Calculated properties

When CsKCl2 (C2/m, No. 12) is calculated with DFT (r2SCAN) (remark: doubtful: it includes the strain energy of another functional's geometry), the KCl–CsCl mixing energy (Pm-3m endmembers as reference) is 38.40 meV atom⁻¹.